First-principles data

| Crystal | Space group | Case | Functional | Remark | Result |
|---|---|---|---|---|---|
| cubic perovskite KMgH₃ | - | neutral H monovacancy, 40-atom cell | HSE06@PBE | doubtful | net spin moment of the cell 1 μB |
| monoclinic Mg₃Al₂N₄ | C2/c | neutral Mg monovacancy (6-fold site), 36-atom cell | rVV10 | doubtful: the moment doesn't fit the electron count, so bands are partly filled on this k-mesh | calculated widest gap near the Fermi level 2.867 eV; calculated gap between filled and empty levels 0.000 eV |
| triclinic InAl₄Sb₅ | P1 | neutral Sb monovacancy (site 3 of 5), 30-atom cell | r²SCAN | doubtful: the moment doesn't fit the electron count, so bands are partly filled on this k-mesh | net spin moment of the cell 0.778 μB; largest spin moment on one atom 0.119 μB |
| monoclinic Hf₂TiS₆ | C2/m | freestanding sheet, 2 layers | DFT-LDA | - | ionization potential 6.4 eV |